Simulation summary

When Zr4Ru5In in P4/mmm, no. 123 is calculated with r2SCAN, the R at λ = 450 nm is 52 %, the R at λ = 550 nm is 49 %, the R at λ = 633 nm is 49 % and the R at λ = 650 nm is 50 %.

We ran r2SCAN on Sc2CS in R-3m and found that its R at λ = 450 nm is 36 %, its R at λ = 550 nm is 39 %, its R at λ = 633 nm is 38 % and its R at λ = 650 nm is 38 %.

When YMgGa4 in Immm, no. 71 is calculated with r2SCAN, the R at λ = 450 nm is 63 %, the R at λ = 550 nm is 63 %, the R at λ = 633 nm is 63 % and the R at λ = 650 nm is 62 %.

We ran r2SCAN on Ba2ScZn3Sn4 in P-4m2, no. 115 and found that its R at λ = 450 nm is 49 %, its R at λ = 550 nm is 52 %, its R at λ = 633 nm is 51 % and its R at λ = 650 nm is 51 %.

We ran r²SCAN+rVV10 on Sb2Se in P2/m, no. 10 and found that its R at λ = 450 nm is 78 %, its R at λ = 550 nm is 75 %, its R at λ = 633 nm is 72 % and its R at λ = 650 nm is 72 %.

When CaIn6Sn2 in P-3m1 is calculated with r2SCAN, the R at λ = 450 nm is 82 %, the R at λ = 550 nm is 84 %, the R at λ = 633 nm is 84 % and the R at λ = 650 nm is 84 %.

We ran r2SCAN on Pd5PtSb2 in Pbam, no. 55 and found that its R at λ = 450 nm is 60 %, its R at λ = 550 nm is 66 %, its R at λ = 633 nm is 62 % and its R at λ = 650 nm is 61 %.

We ran r2SCAN on TlCu4S3 in P4/mmm, no. 123 and found that its R at λ = 450 nm is 25 %, its R at λ = 550 nm is 31 %, its R at λ = 633 nm is 27 % and its R at λ = 650 nm is 25 %.

We ran r2SCAN on LaMg2 in P6/mmm and found that its R at λ = 450 nm is 66 %, its R at λ = 550 nm is 71 %, its R at λ = 633 nm is 69 % and its R at λ = 650 nm is 68 %.

When ScRuGa2 in Fm-3m, no. 225 is calculated with r2SCAN, the R at λ = 450 nm is 47 %, the R at λ = 550 nm is 49 %, the R at λ = 633 nm is 46 % and the R at λ = 650 nm is 46 %.

When BaBiAs in C2/m, no. 12 is calculated with r²SCAN+rVV10, the R at λ = 450 nm is 36 %, the R at λ = 550 nm is 41 %, the R at λ = 633 nm is 38 % and the R at λ = 650 nm is 38 %.

We ran r2SCAN on VCrMnRu in F-43m, no. 216 and found that its R at λ = 450 nm is 57 %, its R at λ = 550 nm is 59 %, its R at λ = 633 nm is 56 % and its R at λ = 650 nm is 56 %.

When MnP-type WP in Pnma is calculated with r2SCAN, the R at λ = 450 nm is 48 %, the R at λ = 550 nm is 53 %, the R at λ = 633 nm is 55 % and the R at λ = 650 nm is 55 %.

We ran r2SCAN on MgNiIrSn in I-4m2, no. 119 and found that its R at λ = 450 nm is 47 %, its R at λ = 550 nm is 51 %, its R at λ = 633 nm is 55 % and its R at λ = 650 nm is 55 %.

We ran r2SCAN on ZrNiRhGa in I-4m2, no. 119 and found that its R at λ = 450 nm is 52 %, its R at λ = 550 nm is 57 %, its R at λ = 633 nm is 54 % and its R at λ = 650 nm is 53 %.

We ran r2SCAN on CaYIrGa in Amm2, no. 38 and found that its R at λ = 450 nm is 48 %, its R at λ = 550 nm is 55 %, its R at λ = 633 nm is 57 % and its R at λ = 650 nm is 57 %.